Computed values

Ge2Te3Br4 [P-3m1, #164]
functional: rev-vdW-DF2
density: 4.98 g/cm³
energy above competing phases: 40 meV/atom